Calculated properties

MnTa2Fe (P4/mmm) by DFT-LDA -> net moment 0.15 μB per atom
CrZrHfN$_{3}$ (#107) by r2SCAN meta-GGA -> net moment 0.48 μB per atom